Calculated properties

crystal, space group, theory, result
La2CoNi3Sb4, P-4m2, r²SCAN, mean atoms-in-molecules (AIM) charge on La 1.53 e; mean atoms-in-molecules (AIM) charge on Co -0.15 e; mean atoms-in-molecules (AIM) charge on Ni -0.42 e; mean atoms-in-molecules (AIM) charge on Sb -0.41 e
V5Ge, Cmmm, r²SCAN, mean atoms-in-molecules (AIM) charge on V 0.25 e; mean atoms-in-molecules (AIM) charge on Ge -1.26 e
Al2Am6SiS14, P3, r²SCAN, mean atoms-in-molecules (AIM) charge on Al 2.35 e; mean atoms-in-molecules (AIM) charge on Am 1.80 e; mean atoms-in-molecules (AIM) charge on Si 2.72 e; mean atoms-in-molecules (AIM) charge on S -1.30 e
EuGe, Cmcm, r²SCAN, mean atoms-in-molecules (AIM) charge on Eu 1.20 e; mean atoms-in-molecules (AIM) charge on Ge -1.20 e
Ag2ZnAlF7 weberite, -, r²SCAN, mean atoms-in-molecules (AIM) charge on Ag 0.81 e; mean atoms-in-molecules (AIM) charge on Zn 1.54 e; mean atoms-in-molecules (AIM) charge on Al 2.64 e; mean atoms-in-molecules (AIM) charge on F -0.83 e
V4O9, Cmmm, r2SCAN+U, mean atoms-in-molecules (AIM) charge on V 2.28 e; mean atoms-in-molecules (AIM) charge on O -1.01 e
Sc4NiCu2Ga, R-3m, r²SCAN, mean atoms-in-molecules (AIM) charge on Sc 1.48 e; mean atoms-in-molecules (AIM) charge on Ni -1.78 e; mean atoms-in-molecules (AIM) charge on Cu -1.33 e; mean atoms-in-molecules (AIM) charge on Ga -1.47 e
MoCo10B3, Fm-3m, r²SCAN, mean atoms-in-molecules (AIM) charge on Mo 0.80 e; mean atoms-in-molecules (AIM) charge on Co 0.06 e; mean atoms-in-molecules (AIM) charge on B -0.46 e